{"compound": "La3BC2N", "space_group": "Cmcm, orthorhombic", "method": "DFT-PBEsol", "magnetic moment [μB per atom]": 0.00}
{"compound": "thorium dinitride", "space_group": "C2/m, monoclinic", "method": "DFT (r2SCAN)", "calculated smallest direct band-gap energy Eg,dir [eV]": 0.34}
{"compound": "Ba4CaLaFe6O16", "space_group": "P1, triclinic", "system": "native O interstitial", "method": "r2SCAN+U", "binding energy of a single interstitial O atom [eV]": 0.20, "relaxation volume of one O interstitial [Å^3]": 4.4, "O-induced change in net cell magnetic moment (one atom added) [μB]": -0.01, "abs(ΔV) for one added O atom [Å^3]": 4.4}
{"compound": "calcite-type gallium orthoborate", "system": "F-on-O substitution", "method": "the study of a defect in HSE06 (with r2SCAN's lattice and size correction)", "impurity donor depth below the bottom of the conduction band with the HSE06 hybrid functional [eV]": 0.31, "defect acceptor charge transition level (CTL) relative to EV from the HSE06 hybrid functional [eV]": 5.93, "HSE06 depth of the defect's deepest level from the nearer band edge [eV]": 0.31}
{"compound": "TiGeO4", "space_group": "Cmmm", "method": "DFT (r2SCAN)", "volume per atom [Å3/atom]": 9.9}
{"compound": "Ti3Pt2C2", "space_group": "P2/m, monoclinic", "method": "DFT (r2SCAN)", "theoretical density [g/cm³]": 10.50, "ΔE vs. competing phases [meV atom⁻¹]": 140, "cohesive energy per atom [eV/atom]": 6.65, "DOS at the Fermi level [per eV per atom]": 0.40}
{"compound": "α-B2O3", "space_group": "P3121", "method": "DFT (r2SCAN)", "EST (hole) [eV]": 0.82, "depth of the in-gap state of the self-trapped hole [eV]": 2.23}
{"compound": "AuGeP", "space_group": "R3m, rhombohedral", "method": "DFT (r2SCAN)", "formation energy from the elements [eV/atom]": -0.13}